According to RPBE, Ag diffusion in the Σ9 symmetric tilt grain boundary of fcc Au with (221) boundary plane and [1-10] tilt axis (remark: the same calculation in r2SCAN missed its lab check) has a migration energy of the Ag–vacancy pair on Au sites along [1-10] of 0.46 eV, a migration energy of the Ag–vacancy pair on Au sites along [11-4] of 0.55 eV and a migration activation energy E_m of interstitial(cy) Ag parallel to [11-4] of 0.47 eV.